Simulation summary

TiGeSn2S4Se4 [P1]
functional: LDA
mean density of states in a window of roughly ±0.4 eV centred on E$_F$: 0.221 states/eV per atom

Rb2SiGeH6 [Pm]
functional: PBEsol
static ε$_r$: 7.0

Ag$_2$Ga$_2$S$_3$Te [P3m1]
functional: LAK
mean density of states in a window of roughly ±0.2 eV centred on E$_F$: 0.270 states/eV per atom

LiCdP [R$\bar{3}$m]
functional: PBEsol
C33: 88.69 GPa
C44: 28.19 GPa
Hill-averaged Poisson ratio: 0.238
longitudinal acoustic velocity (polycrystalline average): 4.713 km/s
aggregate shear-wave velocity V$_S$: 2.763 km/s
Debye temperature from elastic wave velocities: 344.1 K